First-principles data

| crystal | symmetry | case | theory | remark | result |
|---|---|---|---|---|---|
| SiBrI₃_ads → SiBrI₂_ads + I_ads on silicon-terminated Mo₅Si₃(110) | - | - | harmonic transition-state theory on rev-vdW-DF2 | this method missed its lab check on barriers; the barrier may be too low, as DFT didn't follow the whole path | log10 of the forward rate coefficient in s⁻¹ at 200 °C 9.8; log10 of the forward rate coefficient in s⁻¹ at 300 °C 10.3; log10 of the forward rate coefficient in s⁻¹ at 400 °C 10.6; log10 k_b (s⁻¹ per site, unit coverages) at 300 °C 5.2; log10 of the reactive sticking coefficient at 300 °C 0.0 |
| a-Hf₂Si₂O₅N₂ | - | reaction Hf-O + HCl → Hf-Cl + H-O of one molecule with one Hf-O bond, at one 2.33 Å bond picked as typical, with the attacked Hf bonded to 5 O and 3 N, and the leaving O to 1 Si and 2 Hf at angles of 92° and 100° to the bond, in the product | r2SCAN+rVV10 | a learned potential made the glass; other bonds change too; the molecule falls apart with no barrier | Hf···O separation of the attacked centre and the leaving atom 2.97 Å; distance between the attacked Hf and the Cl of the molecule 2.65 Å; d(Cl_molecule–H_transferred) 2.35 Å; distance between the leaving O and the transferred H 0.97 Å |
| bare W(110) | - | ordered monolayer of the carboxylic acid C7H6O2 (R-COOH → RCOO* + ½ H2, R = phenyl), 4.04 molecules per nm², 2 per cell | rev-vdW-DF2 | this kind of calculation missed its lab check; a carboxylate has bent over, and binds through its carbon too; a ring has leant over, and binds through its carbons | z_max(molecules) − z_max(uncoated surface), excluding H atoms 5.4 Å |
| RhAl | Pm3̄m | Nb(Al) | RPBE on r2SCAN geometries | not checked against measurements | dissolution energy of Nb with elemental bulk Nb and Al as reference states 2.01 eV |
| H transfer to the surface (SiH₃Cl* → SiH₂Cl* + H*) on the Si-terminated (112) slab of tetragonal WSi₂ with a preadsorbed F layer of 16.9 atoms nm⁻² | - | 1.24 nm² cell | harmonic transition-state theory on optB88-vdW//rev-vdW-DF2 | the same calculation in rev-vdW-DF2 missed its lab check on clean surfaces' barriers; the surface itself rearranges; the layer has a lower arrangement that the search missed; the barrier may be too high, as the path starts above the reactants' lowest state; the layer rearranges into a higher form than its reference, and a lower one may exist; may include a further rebuilding of the surface | log10 of the forward rate coefficient in s⁻¹ at 200 °C -14.1; log10 of the forward rate coefficient in s⁻¹ at 300 °C -9.7; log10 of the forward rate coefficient in s⁻¹ at 400 °C -6.6 |
| wurtzite CdS (P6₃mc) in which 2.78% of the Cd sites hold Al, a dopant density of 5.5×10²⁰ cm⁻³ | - | periodic array of neutral dopants, at the undoped r2SCAN+rVV10 lattice, no spin-orbit coupling | HSE06 on r2SCAN geometries | not checked against measurements | ε_F − ε_c for rigid undoped-host bands at matched electron concentration 0.954 eV; Fermi-level DOS of the undoped crystal in the rigid-band approximation (RBA) at the same electron density n 1.2e+21 per eV per cm³ |
| NH₂ adsorbed on NH-precovered Rh(211) with 9.4 NH per nm² | - | 1.07 nm² cell | r2SCAN+rVV10//rev-vdW-DF2 | the same calculation in rev-vdW-DF2 missed its lab check on clean surfaces; the slab's lower magnetic state isn't used | formation energy relative to NH₃(g) and H₂(g) -0.26 eV; coverage-induced change in adsorption energy from the clean surface (positive if weaker) 0.82 eV |
| gas-phase dissociation YH(OiPr)2⁺ (rearranged) → YH(OiPr)⁺ + OiPr | - | - | ωB97M-V//ωB97X-D3(BJ) | not checked against measurements | E_diss at 0 K 3.45 eV |
| NiF2(110) | - | reaction NiBr2* → Ni vacancy + NiBr2(g) at a top Ni atom (originally bonded to 5 F), 1.20 nm² cell | rev-vdW-DF2//r2SCAN+rVV10 | not checked against measurements; its electronic state is in doubt | energy required for desorption of the etch product 3.45 eV |
| short-circuited TiN(111)/Hf₀.₅Zr₀.₅O₂(001)/TiN(111) capacitor with a polar Pca2_1 film and Ti-terminated electrodes | - | 8 cation planes thick, ordered alloy, rock-salt TiN strained to fit the film, abrupt single-domain model, polarization counted from cubic fluorite, polarized from bottom to top, with one added H atom between cation planes 5 and 6 from the bottom, one per 79 Å², neutral cell | PBEsol on r2SCAN+rVV10 geometries | not checked against measurements; the film became distorted at an interface | E_f of the added H vs. H₂ at 0 K (uncorrected) -0.02 eV |
| reaction Ni(CH2CHCH2)(Cp)* → Ni(cyclo[CCHCHCHCH])(CH2CHCH2)* + H* on Al/Ni-terminated NiAl(110) precovered with 12.8 Al per nm² | - | 0.94 nm² cell | RPBE//rev-vdW-DF2 | this method puts whole depositions too far uphill; the surface itself rearranges; an adsorbate's ring lies on the surface, and has nearly left its metal; an adsorbed state may be short-lived | ΔE_r (each adsorbed species calculated separately) 0.02 eV |
| CH₃CHCH(ads) → CH₃CCH(ads) + H(ads) on NiSi(010) (Ni/Si termination, b < a < c) | - | - | r2SCAN+rVV10//rev-vdW-DF2 | not checked against measurements | ΔE_r (each adsorbed species calculated separately) -0.22 eV |
| gaseous Al(CF3) | - | name: (trifluoromethyl)aluminium | binary-encounter-Bethe (BEB) theory on G0W0 levels//ωB97X-D3(BJ) | not checked against measurements | position of the maximum in the electron ionisation cross-section 92 eV |
| amorphous ternary oxide containing gallium and zinc in a mole ratio of 1 to 2 | - | Zn atom (with a share of the trapped electrons; neighbours O at 1.96 and 1.96 Å; nearest metal Zn at 2.37 Å; 4.57 Å from the defect) at interstitial H (charge -1; as a hydroxyl; nearest metals Zn at 2.4 Å, Zn at 2.4 Å, Ga at 2.5 Å, Zn at 2.9 Å and Zn at 3.1 Å) | r2SCAN ΔSCF | not checked against measurements; a learned potential made the glass; metals trap two of the electrons, and in HSE06 such forms are almost never as stable as charge +1; includes a lasting rearrangement of the glass; without the cell's charged background, about 0.2 eV higher per unit of positive charge | Zn 2p binding energy relative to the average for zinc in the defect-free film 0.56 eV |
| fluorine incorporated in place of oxygen in an amorphous Ga-Zn-O network (Ga-to-Zn ratio of 1 to 1) | - | at an O site originally bonded to Ga at 1.83 Å, Zn at 1.97 Å, Zn at 2.07 Å, Zn at 2.31 Å | DD-PBE0 | a learned potential made the glass; not checked against measurements; one site in one model | Fermi level, counted upwards from the conduction band minimum, at which the ion takes two electrons and parts into a neutral O vacancy and a distant ion (charge +1) -0.54 eV |
| W₂N | I4₁/amd | unsupported nanowire of diameter 0.93 nm with its axis along [100], made, 24 atoms per repeat, as W16N8 | PBEsol on rescaled r2SCAN geometries | - | Fermi-level DOS per atom 0.486 states/(eV atom) |
| amorphous oxide with a metal composition of In:Ga:Zn = 3:1:1 | - | O atom (bonded to 3 In and 1 Ga; 3.99 Å from the defect) at an O vacancy holding one H (charge +1; as H on metal; the missing O was bonded to 2 In and 1 Ga; nearest metals Ga at 1.8 Å, In at 2.1 Å, In at 2.6 Å, In at 3.2 Å and In at 3.7 Å) | r2SCAN | not checked against measurements; a learned potential made the glass; without the cell's charged background, about 0.2 eV higher per unit of positive charge; with the core hole its sign may differ | initial-state O 1s binding energy relative to the average for oxygen in the defect-free film 0.58 eV; O 1s binding energy shift without final-state effects, relative to the same atom in the absence of the defect 0.07 eV |
| HfSiO4 | I41/amd | Si on Hf's site next to Ti on Hf's site, charge -1, spin 1/2, about Cs symmetry, nucleus: Si with 4 O at 1.62 to 1.63 Å, 3.41 Å from the atom with the most spin | r2SCAN on HSE06 geometries | - | spin density integrated over the atom's Voronoi cell 0.002 electrons |
| nitrogen dangling bond with two Si neighbours and one Ga neighbour plus an added H atom, near the interface of Si₃N₄ grown on the polar faces of GaN | - | 1.3 Å into the amorphous Si3N4 from interface 1, the Ga face, (0001), of GaN against Si3N4 | r2SCAN | one site in one model; a lower structure may be missing; not checked against measurements | defect passivation energy with a reservoir of H₂ molecules and a mid-gap Fermi level in GaN (negative for an exothermic reaction) -1.47 eV |
| Al₃Ir | P6₃/mmc | V(Ir)-Nᵢ complex | r2SCAN | the lattice has imaginary phonons in one or more functionals; a host atom left its site as it relaxed; may depend on the cell's size | Ω_rel (supercell size: 192 sites) -3.1 Å^3; shortest defect–Al distance 1.89 Å; N–vacancy-centre distance 2.14 Å |
| Sb-doped 2H-WS₂ (P63/mmc) with 1% of S sites substituted (3.7×10²⁰ cm⁻³) | - | bulk layered crystal, periodic array of neutral dopants, at the undoped r2SCAN+rVV10 lattice, no spin-orbit coupling | r2SCAN on r2SCAN+rVV10 geometries | not checked against measurements | hole Fermi energy E_v − E_F of the undoped host at equal hole density in the rigid-band approximation 0.268 eV; rigid-band DOS at E_F of the host at the same p-type carrier concentration 2.1e+21 per eV per cm³ |
| amorphous ternary oxide containing indium and zinc in a mole ratio of 1 to 3 | - | O atom (bonded to 1 In and 3 Zn; 3.10 Å from the defect) at an O vacancy (charge 0; the missing O was bonded to 1 In and 3 Zn; nearest metals In at 1.7 Å, Zn at 1.8 Å, Zn at 2.1 Å, Zn at 2.5 Å and In at 3.3 Å) | LAK on r2SCAN geometries | such values missed their lab check; a learned potential made the glass; it may ionize in a larger cell | ¹⁷O quadrupole coupling constant (C_Q) -1.68 MHz |
| alpha-quartz SiO2 | P3221 | S on O's site next to Sn on Si's site, charge -1, spin 1/2, about C1 symmetry, nucleus: O with 2 Si at 1.61 Å, 3.33 Å from the atom with the most spin | HSE06 | - | smallest-magnitude principal value of the ¹⁷O hyperfine tensor -16.9 MHz; oxygen-17 hyperfine interaction tensor eigenvalue with the middle absolute value -16.9 MHz; ¹⁷O HFC principal value A_ii (greatest in magnitude) -22.0 MHz; A_iso^core(¹⁷O) 0.92 MHz |
| (110)-stacked superlattice of perovskite-structured BaTiO₃ and BaZrO₃ | - | 1 and 1 cation planes in turn, stress-free, space group P4mm, pseudocubic axes a ≤ b | r2SCAN+rVV10 | not checked against measurements; the cell is polar, so this may be a frozen ferroelectric's response | P_ionic from formal oxidation states 16.2 μC cm⁻² |